r²SCAN+U gives the Ga4V2O9 (0001) surface [P-3c1] an adsorption energy E_ads of CO on a surface metal or metalloid cation of -0.45 eV. r²SCAN+U predicts that the GeVO4 (1 0 0) surface [I4_1md] has an adsorption energy E_ads of CO on a surface metal or metalloid cation of -0.57 eV. DFT (r2SCAN) predicts that the Mg2MnWO6 (0 1 1) surface [P-1] (on: cation) has an adsorption energy E_ads of CO on a surface metal or metalloid cation of -0.56 eV. DFT (r2SCAN) gives the Ca2Mn3O8 (3 1 -1) surface [C2/m] an adsorption energy E_ads of CO on a surface metal or metalloid cation of -0.32 eV. DFT (r2SCAN) gives the (10-12) surface of CaAs2O6 [P-31m] (on: cation) an adsorption energy E_ads of CO on a surface metal or metalloid cation of -0.38 eV, an adsorption energy E_ads of H2O on a surface metal or metalloid cation of -1.15 eV and a CO adsorption energy minus H2O adsorption energy on a metal/metalloid cation of 0.77 eV. DFT (r2SCAN) predicts that the (01-12) surface of ilmenite-type ZnTiO3 [R-3] (on: cation) has an adsorption energy E_ads of CO on a surface metal or metalloid cation of -0.47 eV. r²SCAN+U with 0 eV on Ni predicts that the wolframite nickel(II) tungstate (0 1 0) surface (on: cation, u: Ni 0) has an adsorption energy E_ads of CO on a surface metal or metalloid cation of -0.68 eV, an adsorption energy E_ads of H2O on a surface metal or metalloid cation of -0.99 eV and a CO adsorption energy minus H2O adsorption energy on a metal/metalloid cation of 0.31 eV. r²SCAN+U predicts that the (001) surface of Sr3Fe2O5 [Immm] has an adsorption energy E_ads of CO on a surface metal or metalloid cation of -0.31 eV. DFT (r2SCAN) predicts that the Zn2In2O5 (11-20) surface [R3m] has an adsorption energy E_ads of CO on a surface metal or metalloid cation of -0.36 eV. DFT (r2SCAN) gives the BaSrCaWO6 (1 1 -1) surface [Cm] an adsorption energy E_ads of CO on a surface metal or metalloid cation of -0.34 eV. DFT (r2SCAN) predicts that the (11-20) surface of Ba4IrO6 [R-3c] has an adsorption energy E_ads of CO on a surface metal or metalloid cation of -0.40 eV. DFT (r2SCAN) predicts that the BiAl(BO3)2 (10-14) surface [R-3] (on: cation) has an adsorption energy E_ads of CO on a surface metal or metalloid cation of -0.35 eV, an adsorption energy E_ads of H2O on a surface metal or metalloid cation of -0.92 eV and a CO adsorption energy minus H2O adsorption energy on a metal/metalloid cation of 0.57 eV. r²SCAN+U gives the Y5W2O12 (1 1 -2) surface [C2/m] an adsorption energy E_ads of CO on a surface metal or metalloid cation of -0.88 eV. r²SCAN+U gives the (10-12) surface of LaFeTeO6 [P-31c] an adsorption energy E_ads of CO on a surface metal or metalloid cation of -0.37 eV. r²SCAN+U predicts that a (1 2 1) slab of neodymium ferrite (NdFeO3) [Pnma] (on: cation) has an adsorption energy E_ads of CO on a surface metal or metalloid cation of -0.37 eV. r²SCAN+U predicts that the rhombohedral BFO (11-20) surface [R3c] (on: cation) has an adsorption energy E_ads of CO on a surface metal or metalloid cation of -0.35 eV. DFT (r2SCAN) predicts that the Rb2Pd(IO3)6 (10-11) surface [R-3] (on: cation) has an adsorption energy E_ads of CO on a surface metal or metalloid cation of -0.18 eV, an adsorption energy E_ads of H2O on a surface metal or metalloid cation of -0.77 eV and a CO adsorption energy minus H2O adsorption energy on a metal/metalloid cation of 0.60 eV. r²SCAN+U gives the CaCo2O4 (2 1 1) surface [I4_1/a] an adsorption energy E_ads of CO on a surface metal or metalloid cation of -1.01 eV. DFT (r2SCAN) gives the Na3Co2SbO6 (1 3 1) surface [C2/m] an adsorption energy E_ads of CO on a surface metal or metalloid cation of -0.72 eV. DFT (r2SCAN) predicts that the NaLa2TaO6 (0 1 1) surface [P2_1/c] has an adsorption energy E_ads of CO on a surface metal or metalloid cation of -0.37 eV. r²SCAN+U gives the Mn3WO6 (01-12) surface [R-3] (on: cation) an adsorption energy E_ads of CO on a surface metal or metalloid cation of -0.56 eV. DFT (r2SCAN) predicts that the Sc3GaO6 (21-31) surface [R-3] has an adsorption energy E_ads of CO on a surface metal or metalloid cation of -0.55 eV. DFT (r2SCAN) gives the (010) surface of Ba3ZnO4 [Pnma] (on: cation) an adsorption energy E_ads of CO on a surface metal or metalloid cation of -0.27 eV. DFT (r2SCAN) gives the tetragonal calcium tungsten oxide (1 1 2) surface (on: cation) an adsorption energy E_ads of CO on a surface metal or metalloid cation of -0.38 eV, an adsorption energy E_ads of H2O on a surface metal or metalloid cation of -1.24 eV and a CO adsorption energy minus H2O adsorption energy on a metal/metalloid cation of 0.86 eV.